O diffusion into the Al-terminated θ-CuAl₂(001) surface (the most weakly bound atom of an adsorbed layer of 9.6 O atoms/nm² (7 per cell), with the others left on the surface, from its most stable site on the surface to that up to 2.15 Å deep) was studied in r2SCAN+rVV10 on rescaled rev-vdW-DF2 geometries (remark: not checked against measurements; the layer reconstructs the surface, and other reconstructions may be lower; a whole plane shifted sideways, so it may depend on the slab's size), where its overall energy barrier without zero-point correction equals 0.73 eV.